DFT results

1. double perovskite Ba2TmNbO6: the free ion's multiplets effective magnetic moment of the free f ion at room temperature 7.6 μB
2. BaSc2(TeO3)4 (P-1): r²SCANh computed smallest direct gap 4.81 eV, crystallographic density D_x 4.81 g cm⁻³, energy above the lowest-energy combination of other phases 5 meV per atom
3. Y3Ga3Al2SnO14 (P321): DFT (r2SCAN) crystallographic density D_x 5.19 g cm⁻³, energy above the lowest-energy combination of other phases 73 meV per atom, cohesive energy 5.96 eV per atom
4. intermetallic Ca2Pd2Pb (Immm): DFT (r2SCAN) crystallographic density D_x 7.08 g cm⁻³, cohesive energy 3.75 eV per atom, electronic DOS g(E_F) 0.455 per eV per atom
5. (11-20)-oriented ZnAlPS surface (R3m): r²SCAN+rVV10 γ_surf 0.9 J/m²
6. lead titanium oxide (Pb3Ti2O7) (Cmc2_1): DFT (r2SCAN) E_f -2.3 eV per atom
7. In2TeO6 (P321): DFT (r2SCAN) electronic dielectric permittivity ε_el (r2SCAN meta-GGA) 4.01
8. CsHgI3 (Pmma): r²SCAN+rVV10 interband spacing to the next-higher band at the electron band edge 0.33 eV, minimum energy spacing between the highest and second-highest valence bands near the band edge 0.00 eV, m_h* along the lightest direction 2.43 m0, maximum eigenvalue of the hole effective-mass tensor 5.35 m0, absolute VBM offset between spin channels 0.00 eV, splitting between the top two valence bands at the VBM 0.05 eV
9. Ruddlesden–Popper Sr4V3O10, u: 5.8, double counting: fixed, bands: r2scan, kelvin: 600: r²SCAN+DMFT at 600 K with U = 5.8 eV and a fixed double counting relative resistivity variation (assumed scattering rate 1/τ → 0.1/τ) 64 %
10. Sc5Ga2Sb (I4/mcm): r²SCAN+rVV10 computed energy gap 0.0 eV
11. CsHg2Br4 (P-1), wavelength: 355, thickness: 2000, diameter: 80, bias: 5, gap: HSE06, bands: semilocal: AMSET (on r²SCAN's bands) μ_e in the photodiode 1.4 cm²/Vs, hole mobility in the photodiode 0.4 cm²/Vs
12. zirconium iridium silicide (ZrIrSi) (Pnma): the Boltzmann equation for a metal (r²SCAN, scaled by Ziman's formula, with PBEsol's spin-orbit correction) r2SCAN Ziman electron-phonon resistivity at 77 K, SOC-corrected where applicable 17.32 uOhm cm